{"formula": "AgP2F12", "sg": "P-1", "case": "sheet, 2 layers", "xc": "vdW-DF-cx", "cleavage energy [J/m²]": 0.37}
{"formula": "Mn₃IrSi (001) surface", "sg": "P2₁3", "case": "film 12.5 angstroms in thickness", "xc": "PET-OMat-S (machine-learned potential)", "surface energy [J/m²]": 2.04}
{"formula": "Ga5P3As2", "sg": "Imm2", "case": "neutral Ga vacancy (next to 3 As and 1 P), 50-atom cell, from the pure elements", "xc": "PBEsol+D3", "remark": "doubtful: it includes the strain energy of another functional's geometry", "defect formation energy [eV]": 3.43}
{"formula": "Y₆NiSn₂", "sg": "P6̄2m", "case": "Ge_Sn, 1 out of 6", "xc": "hybrid DFT (HSE06)", "substitution energy [eV]": 0.15}
{"formula": "TiNi2", "sg": "P63/mmc", "case": "Co substituting for Ni (site 1 of 2), 1 in 24", "xc": "hybrid DFT (HSE06)", "density of states within about 0.4 eV of the Fermi level [states/eV per atom]": 0.772}
{"formula": "L12 Ni₃Ge", "case": "Li_Ge, 1 out of 8", "xc": "BEEF-vdW", "remark": "doubtful: it includes the strain energy of another functional's geometry", "substitution energy [eV]": 1.15}
{"formula": "rock-salt scandium monoselenide (110) surface", "case": "film 3.8 angstroms in thickness", "xc": "hybrid DFT (HSE06)", "theoretical band gap [eV]": 0.00}
{"formula": "CsPbCl₂Br", "sg": "P4/mbm", "xc": "MACE-MPA-0 (machine-learned potential)", "shear modulus (Hill average) [GPa]": 8.95, "Young's modulus (Hill average) [GPa]": 22.91, "elastic constant C11 [GPa]": 24.46, "elastic constant C12 [GPa]": 11.76, "elastic constant C13 [GPa]": 10.10, "elastic constant C33 [GPa]": 49.20}
{"formula": "Cd₃La₄Ge", "sg": "P4/mmm", "xc": "SG4", "density of states within about 0.4 eV of the Fermi level [states/eV per atom]": 0.978}
{"formula": "PbMn₂Br₆", "case": "two-dimensional (2D) nanosheet", "xc": "hybrid DFT (HSE06)", "electron affinity [eV]": 3.14}
{"formula": "Hf₂ZrTl₆Ga₃", "sg": "Fmmm", "xc": "PET-MAD-S 1.6 (machine-learned potential)", "transverse speed of sound in a polycrystal [km/s]": 1.719, "elastic Debye temperature [K]": 205.0}
{"formula": "Mg₃CdZn₃O₇", "sg": "Cm", "case": "neutral Va_Mg (site 3 of 3), supercell size: 28 atoms, reference: pure elements", "xc": "DFT (r2SCAN)", "defect formation energy [eV]": 8.65}
{"formula": "Ge₇Si₄C₃", "sg": "R3m", "case": "neutral Va_Si (site 2 of 4), supercell size: 42 atoms, reference: pure elements", "xc": "hybrid DFT (HSE06)", "remark": "doubtful: it includes the strain energy of another functional's geometry", "defect formation energy [eV]": 0.98}
{"formula": "M'-type gadolinium tantalate", "xc": "DFT-PBEsol", "largest spin moment on one atom [μB]": 6.803}
{"formula": "NbMo3SSe7", "sg": "P3m1", "case": "neutral Mo vacancy (site 2 of 3), 36-atom cell, from the pure elements", "xc": "N12", "remark": "doubtful: it includes the strain energy of another functional's geometry", "defect formation energy [eV]": 5.61}
{"formula": "TiRuRhIn (110) surface", "sg": "F4̄3m", "case": "film 4.4 angstroms in thickness", "xc": "DFT-PBEsol", "work function [eV]": 4.64}
{"formula": "Hf2Nb2CN3", "sg": "P2/m", "case": "neutral B interstitial, 32-atom cell", "xc": "hybrid DFT (HSE06)", "density of states within about 0.4 eV of the Fermi level [states/eV per atom]": 0.243}
{"formula": "Pt₂Ag", "sg": "P3", "case": "Au_Pt (site 1 of 4), 1 out of 24", "xc": "DFT-PBEsol", "substitution energy [eV]": 0.03}
{"formula": "Y₅Bi₄S (001) surface", "sg": "I4/m", "case": "film 12.3 angstroms in thickness", "xc": "DFT (r2SCAN)", "surface energy [J/m²]": 0.47}
{"formula": "BaCaCdSb₂ (100) surface", "sg": "Cmc2₁", "case": "film 7.1 angstroms in thickness", "xc": "DFT-PBEsol", "electron affinity [eV]": 3.44}
{"formula": "HfZrCTe", "sg": "P6₃mc", "case": "neutral Cᵢ, simulation box of 32 atoms", "xc": "HISS", "density of states within about 0.4 eV of the Fermi level [states/eV per atom]": 0.229}
{"formula": "InSbSe", "sg": "Cm", "case": "Te_Se (site 2 of 2), 1 out of 12", "xc": "rev-vdW-DF2", "substitution energy [eV]": 0.44}
{"formula": "Y₂Pd₂In", "case": "(100) thin film, ~8 Å thick, outermost Pd replaced by Pt", "xc": "DFT (LDA)", "density of states within about 0.2 eV of the Fermi level [states/eV per atom]": 0.694}
{"formula": "ordered PtSe₁.₅Te₀.₅", "sg": "C2/m", "xc": "r2SCAN+D3(BJ)", "volume [Å³ per atom]": 21.7}